compound	case	functional	remark	result
P occupying Sc sites at the coincidence-lattice interface of Al₃Sc(111) against Ti-terminated TiN(111)	area per solute 0.87 nm², supercell with 1:4 surface cells, rotation angle 0°, in-plane strains in TiN of -3.4% and -3.4%	PBEsol	not checked against measurements; an idealized interface, with no sites tried inside the TiN	solute segregation energy to the energetically preferred site from a substitutional site in bulk Al₃Sc (negative if bound) -2.06 eV
Sc substituting for Al at the asymmetric 35.4° grain boundary (1 -4 1)/(-11 -4 5) (Σ27) in L12 Al3Sc	lowest-energy configuration found, 3.76 antisites/nm²	PBEsol	not checked against measurements	mean segregation energy E_seg per antisite atom referenced to a substitutional site in bulk Al₃Sc (negative = favorable) -1.15 eV
Al substituting for Sc at the coincidence interface of Al3Sc(111) with Ta-terminated WC-type TaN(0001)	substituting for Sc 1.4 Å from the interface plane, one antisite atom per 0.87 nm², matched at 1:4 surface cells, rotated by 0°, TaN strained by -1.6% and -1.6%	r2SCAN	not checked against measurements; an idealized interface, with no sites tried inside the TaN	solute segregation energy, referenced to a substitutional site in bulk Al₃Sc (negative values favour segregation) -0.94 eV
substitutional P on the Al site at the Al₃Sc(111)/Ti(0001) coincidence interface	one impurity atom per 0.87 nm², near-coincidence match of 1:4 surface cells, in-plane rotation 0°, misfit accommodated by straining the titanium -1.6% and -1.6%	r2SCAN	not checked against measurements; an idealized interface, with no sites tried inside the Ti; a lower structure may exist; a lower, rearranged form isn't counted	solute segregation energy to the energetically preferred site from a substitutional site in bulk Al₃Sc (negative if bound) -1.00 eV
S substituting for Sc at the coincidence interface of Al3Sc(111) with two sheets of graphene	one solute per 0.87 nm² of interface, 3:16 surface-cell match, rotation angle 30°, graphene under 1.8% and 1.8% in-plane strain	RPBE+D4	not checked against measurements; an idealized interface, with no sites tried inside the graphene; the solute relaxes over 1 Å off that site	solute segregation energy to the energetically preferred site from a substitutional site in bulk Al₃Sc (negative if bound) -1.49 eV
Sc-site S at the coincidence interface of Al₃Sc(111) on O-terminated α-quartz SiO₂(0001)	substituting for Sc 0.9 Å from the interface plane, one solute atom per 0.87 nm², matched at 3:4 surface cells, rotated by 30°, SiO₂ strained by 1.7% and 1.7%	r2SCAN	not checked against measurements; an idealized interface, with no sites tried inside the SiO2; the partner has distorted; a lower structure may exist; the solute relaxes over 1 Å off that site	solute segregation energy, referenced to a substitutional site in bulk Al₃Sc (negative values favour segregation) -1.96 eV
Sc substituting for Al at the coincidence interface of Al3Sc(111) with Si-terminated 3C-SiC(111)	one antisite atom per 1.16 nm², 4:13 coincidence of surface cells, 13.9° rotation, SiC strained by 4.1% and 4.1%	RPBE	not checked against measurements; an idealized interface, with no sites tried inside the SiC	solute segregation energy to the energetically preferred site from a substitutional site in bulk Al₃Sc (negative if bound) -1.61 eV